Calculations on the (11-20) surface plane of B4N2AsP in R3m, no. 160 (7.4 Å thick layer) with PBE yield an avg. NN distance r_NN of 1.646 Å, a height difference between the highest and lowest nuclei in the film of 7.033 Å and a minimum interatomic distance of 1.475 Å.